* MoSe2, sheet, two layers, parallel, Se over Se: HSE theoretical energy band gap 1.97 eV
* InGaSeTe, 2D slab, two layers, turned 180°, Te over Se: HSEsol theoretical energy band gap 1.80 eV
* orthorhombic FeCoB2 (Amm2, no. 38): GGA-PBEsol theoretical energy band gap 0.00 eV
* PdPtGeSi (Pm), 1 + 1 superlattice: vdW-DF-cx theoretical energy band gap 0.00 eV